DFT results

With r²SCAN, we obtain for the Ti-Pd-Au compound TiPdAu6 (#12) (+1% uniaxial strain along [100]) a N(E) within ~0.2 eV of EF of 0.564 states/eV per atom, an energy difference ΔE with respect to the unstrained lattice of 0.438 meV atom⁻¹ and a uniaxial stress σ (positive in tension) of 0.760 GPa.
With TPSS, we obtain for the Ba-Sn compound Ba5Sn (#123) a N(E) within ~0.2 eV of EF of 1.520 states/eV per atom.
With LAK, we obtain for ordered TiP0.5Sb0.5 (#194) (+2% uniaxial strain along [11-20], other dimensions held) a N(E) within ~0.2 eV of EF of 0.378 states/eV per atom, an energy difference ΔE with respect to the unstrained lattice of 4.566 meV atom⁻¹ and a uniaxial stress σ (positive in tension) of 3.623 GPa.
Calculations on the Nb-Rh compound Nb8Rh (#139) with GGA-PBEsol yield a N(E) within ~0.2 eV of EF of 0.823 states/eV per atom.
Calculations on WCo7 (Fm-3m) (-1% biaxial strain in the (001) plane) with DFT-LDA yield a N(E) within ~0.2 eV of EF of 1.276 states/eV per atom, a spin polarization around the Fermi energy of -17.64 %, a maximum atom-resolved spin moment of 1.557 μ_B, a magnetocrystalline anisotropy energy (positive for an easy axis) of 0.026 meV atom⁻¹, a magnetocrystalline anisotropy energy density (positive for an easy axis) of 0.401 MJ/m³ and an orbital moment m_orb of the most strongly magnetic element of 0.045 μ_B.
Calculations on barium strontium magnesium silicide (BaSrMg2Si2) (#99) with BEEF-vdW yield a N(E) within ~0.2 eV of EF of 0.083 states/eV per atom.
With HSEsol, we obtain for the Y-Zn-Ga compound Y3Zn2Ga (#164) (+1.6% biaxial strain in the (0001) plane) a N(E) within ~0.2 eV of EF of 0.610 states/eV per atom, an energy difference ΔE with respect to the unstrained lattice of 5.971 meV atom⁻¹ and a mean in-plane stress σ∥ (positive = tensile) of 2.536 GPa.
With GGA-PBEsol, we obtain for the Ta-Ni-Ag-Al compound TaNiAgAl (#216) a N(E) within ~0.2 eV of EF of 0.527 states/eV per atom and an average band velocity magnitude at EF of 4.417 10⁵ m/s.
Calculations on the Ta-W-Ru compound Ta2W2Ru (#139) with vdW-DF3-opt2 yield a N(E) within ~0.2 eV of EF of 0.770 states/eV per atom.
Calculations on B5N4Sb (#44) (on the lattice of B5N4As) with GGA-PBEsol yield a N(E) within ~0.2 eV of EF of 0.102 states/eV per atom.
With MVS, we obtain for the Ni-Au-In compound Ni2AuIn2 (#156) (at 16 GPa) a N(E) within ~0.2 eV of EF of 0.466 states/eV per atom.
With r²SCAN, we obtain for the Co-Pb compound CoPb2 (#12) a N(E) within ~0.2 eV of EF of 0.526 states/eV per atom, a spin polarization around the Fermi energy of -28.31 % and a maximum atom-resolved spin moment of 1.621 μ_B.